B2GP-PLYP-D3(BJ)//ωB97X-D3(BJ) run on the gas-phase dissociative electron attachment e⁻ + SiMe3(acac) → SiMe2(acac) + CH3⁻, acac: acetylacetonato (remark: not checked against measurements) finished: minimum energy thermochemically required for the reaction at 0 K = 1.88 eV
B2GP-PLYP-D3(BJ)//ωB97X-D3(BJ) run on gas-phase dissociative ionization e⁻ + GeCl3(NEtMe) → GeCl3 + NEtMe⁺ (rearranged) + 2 e⁻ (remark: not checked against measurements) finished: minimum energy thermochemically required for the reaction at 0 K = 8.32 eV
ωB97M-V//ωB97X-D3(BJ) run on gas-phase dissociative electron attachment e⁻ + TaCl4(dmae) → TaCl3(dmae) + Cl⁻, dmae: 2-dimethylaminoethoxo (remark: not checked against measurements) finished: minimum energy thermochemically required for the reaction at 0 K = 0.22 eV
r²SCAN-D4//ωB97X-D3(BJ) run on gas-phase dissociative electron attachment e⁻ + CH2=CMeCOOMe → CH3OCO + CH3CCH2⁻, parent molecule: methyl methacrylate (remark: not checked against measurements) finished: minimum energy thermochemically required for the reaction at 0 K = 3.61 eV
B2GP-PLYP-D3(BJ)//ωB97X-D3(BJ) run on ion-pair production in the gas phase (e + ZrCl(NH2)2 → ZrCl(NH2)⁺ + NH2⁻ + e) (remark: not checked against measurements) finished: minimum energy thermochemically required for the reaction at 0 K = 10.48 eV
ωB97M-V//ωB97X-D3(BJ) run on the gas-phase ion-pair formation e⁻ + SiMeF2 → SiMeF⁺ + F⁻ + e⁻ (remark: not checked against measurements) finished: minimum energy thermochemically required for the reaction at 0 K = 10.48 eV
B2GP-PLYP-D3(BJ)//ωB97X-D3(BJ) run on gas-phase electron-impact dissociative ionization e + CFCl → CF⁺ + Cl + 2e (remark: this method's mean absolute error is over its lab check's limit) finished: minimum energy thermochemically required for the reaction at 0 K = 12.51 eV
ωB97M-V//ωB97X-D3(BJ) run on gas-phase reaction of C(OH) with a free electron to produce C and the OH⁻ anion (remark: not checked against measurements) finished: minimum energy thermochemically required for the reaction at 0 K = 3.88 eV